First-principles data

Formula & Space group & Case & Functional & Remark & Result \\
\hline
Sr$_2$Co$_2$CuO$_5$ & Amm2 & same cell size and shape as Ca$_2$Co$_2$CuO$_5$ & r2SCAN & - & DOS near E$_F$ (about ±0.2 eV) 0.238 states/eV per atom; spin polarization near the Fermi level -47.99 %; highest spin moment of any atom 2.297 μB \\
NbCu$_2$ & P6/mmm & - & LDA & - & DOS near E$_F$ (about ±0.2 eV) 0.297 states/eV per atom; average v$_F$ 5.630 10⁵ m/s \\
NbMoS4 & - & sheet & r2SCAN & - & DOS near E$_F$ (about ±0.2 eV) 0.476 states/eV per atom \\
HfInTe$_2$ & R$\bar{3}$m & same cell size and shape as HfInSe$_2$ & mBEEF & - & DOS near E$_F$ (about ±0.2 eV) 0.467 states/eV per atom; average v$_F$ 6.917 10⁵ m/s \\
ScGe$_3$ & Cmcm & - & r2SCAN & - & DOS near E$_F$ (about ±0.2 eV) 0.320 states/eV per atom \\
Ca3PdGa3Ge2 & P-62m & +3% biaxial strain in the (0001) plane & vdW-DF-cx & - & DOS near E$_F$ (about ±0.2 eV) 0.312 states/eV per atom \\
Ag$_4$Sn & C2/m & - & optB86b-vdW & doubtful & DOS near E$_F$ (about ±0.2 eV) 0.269 states/eV per atom \\
CoPd$_5$Si$_3$ & I$\bar{4}$m2 & - & BEEF-vdW & - & DOS near E$_F$ (about ±0.2 eV) 0.410 states/eV per atom \\
CdCuMg$_2$O$_4$ & Pmm2 & - & vdW-DF-cx & - & DOS near E$_F$ (about ±0.2 eV) 0.247 states/eV per atom; highest spin moment of any atom 0.001 μB \\
Ti$_3$Ni$_4$ & I4/mmm & same cell size and shape as Ti$_3$Pd$_4$ & HSE06 & - & DOS near E$_F$ (about ±0.2 eV) 0.460 states/eV per atom \\
Mo$_2$Ru$_7$Co & P3m1 & - & LDA & - & DOS near E$_F$ (about ±0.2 eV) 0.974 states/eV per atom; spin polarization near the Fermi level -1.59 %; highest spin moment of any atom 0.394 μB \\
Ta$_2$MnRu & P4/mmm & - & SOGGA & - & DOS near E$_F$ (about ±0.2 eV) 0.871 states/eV per atom; average v$_F$ 2.978 10⁵ m/s; spin polarization near the Fermi level 18.12 %; highest spin moment of any atom 0.128 μB \\
Mg$_2$Ni$_2$Si$_3$ & C2/m & +2% [100] uniaxial strain & TM & - & DOS near E$_F$ (about ±0.2 eV) 0.301 states/eV per atom \\
TiMo$_5$ & P$\bar{3}$m1 & - & HSE12s & - & DOS near E$_F$ (about ±0.2 eV) 0.478 states/eV per atom \\
CuMoFe$_2$Pt$_4$ & P4/mmm & biaxially strained by +0.75% in the (001) plane & PBEsol & - & DOS near E$_F$ (about ±0.2 eV) 0.655 states/eV per atom; spin polarization near the Fermi level -16.17 %; highest spin moment of any atom 2.954 μB \\
HfNiC2 & P4/nmm & - & rev-vdW-DF2 & - & DOS near E$_F$ (about ±0.2 eV) 0.280 states/eV per atom \\
Al$_3$P$_2$As & Immm & - & rSCAN & - & DOS near E$_F$ (about ±0.2 eV) 0.289 states/eV per atom \\
Zr$_4$AuAsO$_2$ & P$\bar{6}$m2 & - & r2SCAN & - & DOS near E$_F$ (about ±0.2 eV) 0.432 states/eV per atom \\
BaPdSn3 & I4mm & - & PBEsol & - & DOS near E$_F$ (about ±0.2 eV) 0.348 states/eV per atom \\
NbRu$_5$Al$_4$ & P4/mmm & under 3 GPa pressure & PBEsol & - & DOS near E$_F$ (about ±0.2 eV) 0.614 states/eV per atom \\
Sr$_2$Ni$_3$Ag$_4$ & Fmmm & - & LDA & - & DOS near E$_F$ (about ±0.2 eV) 0.477 states/eV per atom \\
Y$_2$TiNiSi$_2$ & P$\bar{4}$m2 & - & revTPSS & - & DOS near E$_F$ (about ±0.2 eV) 0.939 states/eV per atom; spin polarization near the Fermi level -19.16 %; highest spin moment of any atom 0.214 μB \\
Ag$_7$Au & C2/m & - & WC & - & DOS near E$_F$ (about ±0.2 eV) 0.249 states/eV per atom \\
Y$_2$O & P$\bar{3}$m1 & - & LDA & - & DOS near E$_F$ (about ±0.2 eV) 1.089 states/eV per atom; average v$_F$ 2.726 10⁵ m/s \\